## CrNb2S6, two-dimensional crystal
PBEsol results
average nearest-neighbor distance ⟨d_NN⟩: 2.371 angstrom
vertical height h between the lowest and highest atoms: 3.639 angstrom
cell length a: 3.204 angstrom
unit-cell edge length b: 17.89 angstrom
mean distance d_avg of the 4 nearest atoms from the Cr site: 2.292 angstrom

## ordered W0.25Mo0.75S2 (space group Imm2, orthorhombic), biaxially strained by +1% in the (010) plane, cell otherwise fixed
PBE+D3(BJ) results
average nearest-neighbor distance ⟨d_NN⟩: 2.407 angstrom
shortest S nearest-neighbour distance: 2.405 angstrom
first-shell S bond distance (max.): 2.414 angstrom

## cubic SrTiO3 (space group Pm-3m), +1.5% uniaxial strain along [001], other dimensions held
PBE results
average nearest-neighbor distance ⟨d_NN⟩: 2.140 angstrom
shortest Sr nearest-neighbour distance: 2.787 angstrom
first-shell Sr bond distance (max.): 2.808 angstrom

## ordered ZnSe0.8Te0.2 (space group I-4m2, tetragonal), shear strain of +4.5% between the [110] and [001] directions
r2SCAN results
average nearest-neighbor distance ⟨d_NN⟩: 2.469 angstrom
shortest Zn nearest-neighbour distance: 2.453 angstrom
first-shell Zn bond distance (max.): 2.616 angstrom

## ordered Sn0.25Ge0.75O2 (space group C2/m, monoclinic), biaxially strained by +1% in the (001) plane, cell otherwise fixed
PBE results
average nearest-neighbor distance ⟨d_NN⟩: 1.937 angstrom
shortest O nearest-neighbour distance: 1.910 angstrom
first-shell O bond distance (max.): 2.093 angstrom

## 312 MAX phase Ti3C2Ge, under uniaxial strain of -3% in the [1-100] direction, other dimensions fixed
PBEsol results
average nearest-neighbor distance ⟨d_NN⟩: 2.169 angstrom
shortest Ti nearest-neighbour distance: 2.044 angstrom
first-shell Ti bond distance (max.): 2.166 angstrom

## RuNiGe2 (space group P4/mmm, tetragonal), shear strain of +5.4% between the [110] and [001] directions
PBEsol results
average nearest-neighbor distance ⟨d_NN⟩: 2.473 angstrom
shortest Ge nearest-neighbour distance: 2.444 angstrom
first-shell Ge bond distance (max.): 3.009 angstrom

## Mg2CdZn5O8 (space group R3m), +1.5% biaxial strain in the (0001) plane, other dimensions held
PBE results
average nearest-neighbor distance ⟨d_NN⟩: 2.017 angstrom
shortest Mg nearest-neighbour distance: 2.002 angstrom
first-shell Mg bond distance (max.): 2.038 angstrom

## Li4Mg (space group C2/m), +3% biaxial strain in the (001) plane, other dimensions held
PBEsol results
average nearest-neighbor distance ⟨d_NN⟩: 2.922 angstrom
shortest Li nearest-neighbour distance: 2.850 angstrom
first-shell Li bond distance (max.): 3.815 angstrom

## InAlPAs (space group Pmm2), +2.4% biaxial strain in the (001) plane, other dimensions held
PBE results
average nearest-neighbor distance ⟨d_NN⟩: 2.518 angstrom
shortest P nearest-neighbour distance: 2.464 angstrom
first-shell P bond distance (max.): 2.619 angstrom

## Fe5Co3 (space group Im-3m, cubic), biaxially strained by +1.6% in the (001) plane, cell otherwise fixed
PBEsol results
average nearest-neighbor distance ⟨d_NN⟩: 2.453 angstrom
shortest Fe nearest-neighbour distance: 2.453 angstrom
first-shell Fe bond distance (max.): 2.453 angstrom

## Ba2BiTaO6 (space group I4/m), +2.4% uniaxial strain along [001], other dimensions held
LDA results
average nearest-neighbor distance ⟨d_NN⟩: 2.171 angstrom
shortest Ba nearest-neighbour distance: 2.737 angstrom
first-shell Ba bond distance (max.): 2.970 angstrom

## TiSnTe4 (space group P2/m, monoclinic), keeping the TiPtTe4 lattice
rev-vdW-DF2 results
average nearest-neighbor distance ⟨d_NN⟩: 2.762 angstrom
mean distance d_avg of the 6 nearest atoms from the Sn site: 2.923 angstrom

## NbPBr (space group P-6m2), on the lattice of NbPCl
PBE+D3(BJ) results
average nearest-neighbor distance ⟨d_NN⟩: 2.559 angstrom
mean distance d_avg of the 3 nearest atoms from the Br site: 2.618 angstrom

## LaTaO4 (lanthanum orthotantalate) (space group P2/c, monoclinic), shear strain of +4.5% between the [001] and [010] directions
PBE results
average nearest-neighbor distance ⟨d_NN⟩: 2.017 angstrom
shortest Ta nearest-neighbour distance: 1.885 angstrom
first-shell Ta bond distance (max.): 2.263 angstrom

## ordered Cd0.25Mg0.75O (space group P3m1, trigonal), shear strain of +3.6% between the [0001] and [11-20] directions
PBE results
average nearest-neighbor distance ⟨d_NN⟩: 2.011 angstrom
shortest Mg nearest-neighbour distance: 1.983 angstrom
first-shell Mg bond distance (max.): 2.030 angstrom